DFT results

crystal & case & functional & remark & lowest helium ion kinetic energy that can impart the threshold recoil [eV] & lowest neon ion kinetic energy that can impart the threshold recoil [eV] & lowest argon ion kinetic energy that can impart the threshold recoil [eV] & lowest krypton ion kinetic energy that can impart the threshold recoil [eV] & lowest xenon ion kinetic energy that can impart the threshold recoil [eV] & min. e-beam energy for threshold recoil [keV] \\
\hline
Si(100)(2×1) with H–Si–Si–H dimers after replacement of H by Br to a coverage of 0.8 × 10¹⁴ atoms/cm² & recoil ejection of Br from the surface, 1.18 nm² slab at 0 K, outermost Br launched along the outward normal, 1 bond to substrate Si & r2SCAN molecular dynamics & this method missed its lab check on differences between elements' cohesive energies; from the kinematics of one elastic head-on hit from behind, so not a sputtering threshold & 26.4 & 7.46 & 5.40 & 4.81 & 5.11 & 152 \\